Computed values

Compound & Space group & System & Theory & Remark & Result & experimental value \\
\hline
C2NbTi & R-3m & (11-20) surface plane, 9.3 Å film & PET-MAD-S 1.6 (machine-learned potential) & - & surface energy 3.71 J/m2 & - \\
Pt2SSe3 & P2/m & - & LDA & doubtful: it includes the strain energy of another functional's geometry & energy of formation -0.36 eV/atom & - \\
CaH3Ni & R-3m & Cd incorporated on the Ca sublattice (Cd(Ca)), 1 in 7 & SevenNet-l3i5 (machine-learned potential) & - & substitution energy 2.52 eV & - \\
t-hafnium(IV) oxide & - & under -3% of biaxial strain in the (001) plane & r2SCAN & - & calculated widest gap near the Fermi level 5.279 eV; calculated gap between filled and empty levels 5.279 eV & unstrained HfO2 (phase not stated): band gap = 5.6 eV \\
FHNa2 & P4/mmm & (110) surface plane, 9.4 Å film & PBE & doubtful: it includes the strain energy of another functional's geometry & surface energy 0.20 J/m2 & - \\
chalcopyrite-type zinc tin diphosphide & - & (110) surface plane, 7.9 Å film & SevenNet-0 (machine-learned potential) & - & surface energy 0.54 J/m2 & - \\
ordered Si0.625Ge0.375 & P-43m & - & LDA & - & highest zone-centre vibration of the computed cell 476.5 cm⁻¹; energy of mixing from Ge and Si in the Fd-3m structure 11.67 meV/atom & - \\
ordered Cd0.5Zn0.5Te & I-42d & - & PET-OMat-S (machine-learned potential) & - & energy of formation -0.47 eV/atom & - \\
beta-trisilicon tetranitride & - & (0001) surface plane, 4.4 Å film & PBEsol & - & mean distance to the nearest neighbour 1.676 Å; distance between the film's outermost nuclei 3.634 Å; shortest distance between two atoms 1.619 Å & - \\
GaAlN2 & P3m1 & (11-20) surface, 9.5 Å film & r2SCAN+D3(BJ) & doubtful: it includes the strain energy of another functional's geometry & surface energy 2.44 J/m2 & - \\
CdClHO & P63mc & (11-20) surface plane, 9.1 Å film & PBE & - & electron affinity 4.04 eV & - \\
AlAsGa2In2P4 & Cm & - & PET-OMat-S+D3(BJ) (machine-learned potential) & - & energy of formation -0.32 eV/atom & - \\
ordered Ga0.5Al0.5Sb & P-4m2 & - & LDA & - & volume 28.5 Å³/atom & - \\
manganese disulphide & P-1 & - & PBE+D3(BJ) & doubtful: the gap is so narrow that the bands may be inverted & mean electron mass 3.92 m_e & - \\
GaInO3 & R-3 & F incorporated on the O sublattice (F(O)), 1 in 24 & PBE & - & lattice constant a 5.332 Å; lattice constant c 14.40 Å; mean distance from the doped site to its 4 nearest neighbours 2.291 Å; change in volume per atom 1.742 % & - \\
As2BaPd2 & P2/m & neutral missing Ba atom (V(Ba)), 30-atom cell & PBE & - & density of states within about 0.4 eV of the Fermi level 0.520 states/eV per atom & - \\
ordered Ga0.5Al0.5P & P3m1 & (11-20) surface plane, 5.8 Å film & PBE & - & ionization energy 5.72 eV & - \\
IrNiSi2 & Pmn21 & (100) surface plane, 12.2 Å film & PBE & - & work function 4.85 eV & - \\
FeNi & R-3m & (11-20) surface plane, 6.3 Å film & PBE & - & work function 4.22 eV & - \\
As2K2Pd & Cmcm & (100) surface plane, 6.6 Å film & PBE & - & ionization energy 1.81 eV & - \\
gallium monophosphide & - & (110) surface plane, 11.5 Å film & HSE06@PBE & - & calculated band gap 1.78 eV & bulk GaP (F-43m): band gap = 2.24 eV (300 K) \\
GeSiW & I4mm & (100) surface plane, 4.9 Å film & PET-OMat-S (machine-learned potential) & - & surface energy 2.00 J/m2 & - \\
AISe & P4/nmm & neutral missing Ag atom (V(Ag)), 32-atom cell, from the pure elements & PET-MAD-S 1.6 (machine-learned potential) & - & defect formation energy 0.33 eV & - \\
AlLi2Pd & F-43m & Ge incorporated on the Al sublattice (Ge(Al)), 1 in 8 & PBE & doubtful & density of states within about 0.4 eV of the Fermi level 0.363 states/eV per atom & - \\